Simulation summary

RPBE gives Cd on the Al site (site 2 of 2) in Al5GaN6 in P31m, No. 157 (x_Cd = 6.67%) (remark: doubtful) a net spin moment of the cell of 0.990 μB.

r2SCAN+D4 gives I on the Se site (site 1 of 3) in Bi2TeSe in P3m1, No. 156 (1 out of 9) (remark: doubtful: the moment doesn't fit the electron count, so bands are partly filled on this k-mesh) a net spin moment of the cell of 0.778 μB and a largest spin moment on one atom of 0.069 μB.

PBE+D3(BJ) predicts that a neutral Mo vacancy (site 1 of 4) in Mo4S5Te3 in P3m1, No. 156 (supercell of 36 atoms) (remark: doubtful) has a net spin moment of the cell of 0.474 μB and a largest spin moment on one atom of 0.068 μB.

DFT-PBE predicts that a neutral N vacancy (next to 2 B) in AlB2N3 in Cm, No. 8 (supercell of 30 atoms) has a net spin moment of the cell of 1 μB and a largest spin moment on one atom of 0.067 μB.

DFT-PBEsol predicts that a neutral In vacancy in ZnInAlO4 in Imma, No. 74 (supercell of 28 atoms) has a net spin moment of the cell of 3 μB and a largest spin moment on one atom of 0.328 μB.

r2SCAN+D3(BJ) predicts that N on the Se site in ZrSnS3Se in P3m1, No. 156 (1 out of 4) has a net spin moment of the cell of 1.003 μB.

DFT-r2SCAN predicts that As substituting for Te in Pb2STe in R-3m (14.3% As) (remark: doubtful) has a net spin moment of the cell of 0.267 μB and a largest spin moment on one atom of 0.019 μB.

DFT-PBE predicts that a neutral Se-on-Sb antisite (next to 4 Se and 2 Te) in Sb4Se3Te3 in Pm (40-atom cell) (remark: doubtful) has a net spin moment of the cell of 0.333 μB and a largest spin moment on one atom of 0.059 μB.

optB88-vdW predicts that As substituting for Ge in Ti2Pt2GeSi in P-4m2 (1 in 4) (remark: doubtful: the moment doesn't fit the electron count, so bands are partly filled on this k-mesh) has a net spin moment of the cell of 0.682 μB and a largest spin moment on one atom of 0.096 μB.

DFT-PBE gives a neutral Cd vacancy (site 1 of 2) in Cd3ZnTe2Se2 in Cmm2, No. 35 (supercell of 32 atoms) (remark: doubtful: the moment doesn't fit the electron count, so bands are partly filled on this k-mesh) a net spin moment of the cell of 0.734 μB and a largest spin moment on one atom of 0.099 μB.

mBJ gives P on the O site (site 1 of 4) in ScAlTa2O8 in Imm2, No. 44 (1 out of 24) a net spin moment of the cell of 1 μB and a largest spin moment on one atom of 0.390 μB.

DFT-PBE predicts that a neutral Si vacancy in Ge2SiN4 in Cc (28-atom cell) has a net spin moment of the cell of 4 μB.

DFT-PBE gives Sb on the Ni site (site 1 of 2) in Ni2ZrTiO6 in R3, No. 146 (1 out of 8) a net spin moment of the cell of 13 μB and a largest spin moment on one atom of 1.522 μB.

revPBE predicts that S substituting for Br in alpha-TiNBr in Pmmn (25% S) (remark: doubtful: the moment doesn't fit the electron count, so bands are partly filled on this k-mesh) has a net spin moment of the cell of 0.507 μB and a largest spin moment on one atom of 0.190 μB.

DFT-PBE gives Mn on the Co site in TaNbCo4 in F-43m, No. 216 (1 out of 16) (remark: doubtful) a net spin moment of the cell of 5.875 μB.

DFT-PBEsol gives Al on the Pb site in a sheet of PbSb2Te4 (1 out of 4) (remark: doubtful: the moment doesn't fit the electron count, so bands are partly filled on this k-mesh) a net spin moment of the cell of 0.778 μB and a largest spin moment on one atom of 0.091 μB.